Simulation summary

Within r²SCAN with spin-orbit coupling, by independent particles and with the shift to HSE06's gap, where absorption reaches 1 per μm, GaGeSe [P-3m1, no. 164] (gap: HSE06, wavelength: 589, thickness: 500) (remark: 0.33 eV above the gap) is found to have a photon energy at which absorption reaches 1 per μm with spin-orbit coupling of 1.31 eV.
TiZrYN3 [P3m1, no. 156] was studied in PBEsol, where its computed band gap equals 0.00 eV.